Within CAM-B3LYP, Ag₂MnSeO₆ (space group R3, rhombohedral) (parallel spins) is found to have a net magnetic moment μ of 0.30 Bohr magnetons per atom.
Within HSE, Co3Pt2Al3 (space group R-3m) is found to have a calculated band-gap energy of 0.00 eV.
UCuSb₂ (space group P4/nmm, tetragonal) was studied in BEEF-vdW, where its net magnetic moment μ equals 0.64 Bohr magnetons per atom.
La₃Fe₂Co₆Ni (space group R3̄m, rhombohedral) was studied in GGA-PBEsol, where its formation energy from the elements equals -0.06 eV/atom.
Within r²SCAN, Rb₂CaHgF₆ (space group Fm3̄m, cubic) is found to have a bulk modulus B of 58 GPa.
Within DFT-LDA, HfRu2Cu (space group P4/mmm) is found to have a calculated band-gap energy of 0.00 eV.
Within r2SCAN+rVV10, Ti₂VMoSe₈ (space group Cm, monoclinic) is found to have a net magnetic moment μ of 0.09 Bohr magnetons per atom.
Within GGA-PBEsol, ordered LaGaZn₀.₅Cd₀.₅ (space group P3̄m1, trigonal) is found to have a mean density of states in a window of roughly ±0.4 eV centred on E_F of 0.769 states/eV per atom.
Within HSE, InTaNi₂ (space group P4/mmm, tetragonal) is found to have a mean density of states in a window of roughly ±0.2 eV centred on E_F of 0.314 states/eV per atom, an average band velocity magnitude at E_F of 6.676 10⁵ m/s, a G_Hill of 61.44 GPa, a modulus of elasticity (Hill average) of 163.2 GPa, an elastic tensor component C11 of 242.5 GPa and an elastic tensor component C12 of 141.0 GPa.
Within r²SCAN, La₄ScSbSe₂ (space group P2/m, monoclinic) is found to have a mean atomic volume of 31.3 A^3/atom.
Within r2SCAN+rVV10, Zr₂WTiTe₈ (space group C2/m, monoclinic) (-3% (100) biaxial strain) is found to have a calculated band-gap energy of 0.00 eV.
CoPtPdCu (space group F-43m) was studied in HSE, where its mean atomic volume equals 13.7 A^3/atom.
ordered Al₀.₆₂₅Ga₀.₃₇₅As₀.₇₅Sb₀.₂₅ (space group Cm, monoclinic) was studied in GFN1-xTB (tight binding), where its mean atomic volume equals 23.3 A^3/atom.
VSnNbS₆ (space group Cm, monoclinic) was studied in rev-vdW-DF2, where its ⟨d⟩ from the Sn site to its 6 NNs equals 2.665 Å.
NaSrHfBiO6 (space group F-43m) was studied in GGA-PBEsol, where its mean atomic volume equals 13.9 A^3/atom.
Y₂Ni₃MnGe₄ (space group P4̄m2, tetragonal) was studied in GGA-PBEsol, where its mean atomic volume equals 15.7 A^3/atom.